Calculated properties

According to r2SCAN, the (0001) surface plane of Ni3In in P6_3/mmc, #194 (terminated by Ni3In over Ni3In) has a Δz of surface Ni (positive away from the slab center) of -0.08 Å and a Δz of surface In (positive away from the slab center) of 0.21 Å.